{"formula": "gas-phase reaction Pt(CO)3 → Pt(CO)2 + CO", "xc": "a collision-limit estimate on CCSD(T)//PBE0-D3(BJ)", "remark": "not checked against measurements", "upper limit of log10 k∞ (k∞ in s⁻¹) at 200 °C": 9.8, "upper limit of log10 k∞ (k∞ in s⁻¹) at 300 °C": 11.2, "upper limit of log10 k∞ (k∞ in s⁻¹) at 400 °C": 12.1}
{"formula": "layer of SiF adsorbed on the silicon-terminated (210) face of HfSi (indexed with b < c < a)", "case": "1.07 nm² cell", "xc": "optB88-vdW//rev-vdW-DF2", "remark": "not checked against measurements", "average formation energy per adsorbate at a coverage of 15.0 nm⁻², relative to gas-phase HF, SiH4 and H2 [eV]": -0.94}
{"formula": "CHNH2 on Si-terminated MnP-type RhSi(011), axes b < a < c", "xc": "rev-vdW-DF2", "remark": "this method missed its lab check", "formation energy relative to CH4(g), NH3(g) and H2(g) [eV]": 1.14}
{"formula": "wurtzite-type AlN with calcium substituted on 8.33% and vanadium on 4.17% of the cation sites", "case": "stress-free, one quasi-random Al42Ca4V2N48 cell, uniform polarization reversal through the layered hexagonal structure", "xc": "HSE06 on r2SCAN+rVV10 geometries", "remark": "not checked against measurements", "polarization reversal barrier [meV per formula unit]": 190.0}
{"formula": "amorphous HfO2 with 6.7 OH per nm²", "case": "reaction [C2H5O]* + HfCp(NMe2)3 → NMe2* + [C2H5O]Hf(C5H5)(NMe2)2 (HfCp(NMe2)3 = (cyclopentadienyl)tris(dimethylamido)hafnium) at a full inhibitor layer of ethanol (bound by EtOH + OH* → C2H5O* + H2O; 5.9 per nm²), 1.19 nm² cell", "xc": "rev-vdW-DF2//r2SCAN+rVV10", "remark": "not checked against measurements; a higher saddle may lie on the way; from a constrained structure, not a true saddle; one patch of a glass that a learned potential made; the constraint may raise the top", "apparent activation energy relative to the separated reactants [eV]": 2.57, "activation barrier from the adsorbed state [eV]": 3.27}
{"formula": "amorphous In-Ga-Zn oxide (In:Ga:Zn = 4:1:1)", "case": "O atom (bonded to 3 In and 1 Ga; 3.85 Å from the defect) at interstitial H (charge -1; as a hydroxyl; nearest metals Zn at 2.3 Å, Ga at 2.5 Å, In at 2.5 Å, Zn at 2.7 Å and Ga at 2.8 Å)", "xc": "DFT (r2SCAN)", "remark": "not checked against measurements; a learned potential made the glass; it may ionize in a larger cell; metals trap two of the electrons, and in HSE06 such forms are almost never as stable as charge +1; without the cell's charged background, about 0.2 eV higher per unit of positive charge; with the core hole its sign may differ", "O 1s binding energy shift in the initial-state approximation, relative to the O mean in the pristine film [eV]": 0.36, "O 1s binding energy shift in the initial-state approximation, relative to the same atom without the defect [eV]": -0.02}
{"formula": "InGaZnO4 in the amorphous state", "case": "O atom (neighbours Ga at 1.90 Å (which has 5 O), Zn at 1.98 Å (3 O), In at 2.19 Å (4 O), In at 2.42 Å (4 O); 2.84 Å from the defect) at an O vacancy (charge +1; the missing O was bonded to 2 In, 1 Ga and 1 Zn; nearest metals Zn at 2.2 Å, In at 2.2 Å, In at 2.4 Å, Ga at 2.8 Å and Zn at 3.2 Å)", "xc": "DFT (r2SCAN)", "remark": "not checked against measurements; a learned potential made the glass; it may ionize in a larger cell; this form is never the stable one in HSE06", "A_iso(¹⁷O) [MHz]": -107, "¹⁷O hyperfine tensor eigenvalue closest to zero [MHz]": -96.0, "principal ¹⁷O HFCC (middle in magnitude) [MHz]": -97.0, "¹⁷O hyperfine principal value (largest in magnitude) [MHz]": -129}
{"formula": "formation of Ir* and F* from IrF* on the Ir(211) surface with O preadsorbed at an areal density of 11.0 nm⁻²", "case": "1.09 nm² cell", "xc": "optB88-vdW//rev-vdW-DF2", "remark": "the same calculation in rev-vdW-DF2 missed its lab check on clean surfaces' barriers; the layer rearranges into a higher form than its reference, and a lower one may exist; an adsorbed state may be short-lived; the barrier may be too high, as the path starts above the reactants' lowest state; the search may have missed a lower arrangement of the layer", "E_a of the reverse step, with the products adsorbed apart as the reference [eV]": 0.26}
{"formula": "the gas-phase abstraction TaF5 + CH3 → TaF4 + CH3F", "xc": "ωB97M-V//ωB97X-D3(BJ)", "remark": "this method missed its lab check on transition metals' reaction enthalpies; strong spin-orbit coupling is left out", "enthalpy of reaction at 298 K [kJ mol⁻¹]": 108.8, "Gibbs free energy of the products relative to the reactants at 100 °C and 1 bar [kJ mol⁻¹]": 102.1, "Gibbs free energy of the products relative to the reactants at 200 °C and 1 bar [kJ mol⁻¹]": 100.7, "Gibbs free energy of the products relative to the reactants at 300 °C and 1 bar [kJ mol⁻¹]": 99.6, "Gibbs free energy of the products relative to the reactants at 400 °C and 1 bar [kJ mol⁻¹]": 98.7}
{"formula": "missing silicon atom near the interface of pseudomorphic Si0.75Ge0.25 on Si(001)", "case": "2.0 Å into the Si from interface 1, at a site bonded to 4 Si", "xc": "hybrid DFT (HSE06)", "remark": "one site in one model; a nearby site is lower; a lower state of another sort isn't counted; this method missed its lab check", "Fermi energy relative to the Si VBM at which charge states -1 and -2 are equally stable [eV]": 0.87, "thermodynamic transition level (-1/-2), energy below the conduction band minimum of Si [eV]": 0.25}
{"formula": "silicon dangling bond (three carbon neighbors) with added hydrogen near the interface between SiO2 and the (11-20) face of 4H-SiC", "case": "0.8 Å into the 4H-SiC from interface 1", "xc": "DFT (r2SCAN)", "remark": "one site in one model; one charge is only metastable; a lower structure may be missing; the same calculation in HSE06 missed its lab check", "Fermi level above the 4H-SiC VBM at which charge states +1 and 0 have equal formation energy [eV]": -0.19}
{"formula": "gaseous Ag(MeCp)", "case": "name: (methylcyclopentadienyl)silver", "xc": "ωB97M-V without VV10//ωB97X-D3(BJ)", "molecular dipole moment [D]": 4.22}
{"formula": "gaseous Ru(allyl)2", "case": "name: bis(allyl)ruthenium", "xc": "ωB97M-V//ωB97X-D3(BJ)", "Ru 4d character of the excess-electron orbital in the relaxed anion [%]": 78, "Ru 5s character of the excess-electron orbital in the relaxed anion [%]": 11, "C 2p character of the excess-electron orbital in the relaxed anion [%]": 8, "root-mean-square orbital radius r_rms of the excess electron (relaxed anion) [Å]": 1.4}
{"formula": "CaPdSn2", "sg": "Cmcm", "case": "r2SCAN structure, axes a < c < b", "xc": "LAK + Boltzmann transport with a constant relaxation time", "remark": "the same calculation in r2SCAN missed its lab check on Hall coefficients for a constant mean free path; a component's sign depends on the scattering that is assumed", "ordinary R_H at 295 K (H ∥ a, low-field limit, negative if electron-like) [×10⁻¹⁰ m³/C]": 2.39, "ordinary low-field Hall coefficient R_H for B ∥ b at 295 K (negative for electrons) [×10⁻¹⁰ m³/C]": 4.39, "initial slope dρ_H/dB of the ordinary Hall resistivity at 295 K for B ∥ c (negative if electron-like) [×10⁻¹⁰ m³/C]": 4.96, "directional mean of the ordinary Hall coefficient for ω_cτ ≪ 1 at 295 K (R_H < 0 for electrons) [×10⁻¹⁰ m³/C]": 3.91}
{"formula": "tetragonal Al3V (vanadium trialuminide)", "sg": "I4/mmm", "case": "Cl substitutional on Al, the 2b Al site, D022 structure", "xc": "PBEsol + defect scattering theory", "remark": "not checked against measurements; only the initial slope, as a whole at.% may add far less; it's magnetic in only some functionals", "direction-averaged residual resistivity per atomic percent in the dilute limit [μΩ cm per at.%]": 383}
{"formula": "c-silicon", "case": "vanadium interstitial, charge +1, spin 2, about D2d symmetry, nucleus: Si with 4 Si at 2.35 to 2.42 Å and 1 V at 2.75 Å, 2.75 Å from the atom with the most spin, mean of 2 alike", "xc": "r2SCAN on HSE06 geometries", "remark": "the ground state is unsure; the isotropic part lacks core polarization", "isotropic hyperfine constant a(²⁹Si) [MHz]": 0.02, "axial spin-dipolar term b of the ²⁹Si A-tensor (A∥ = a_iso + 2b) [MHz]": -2.42}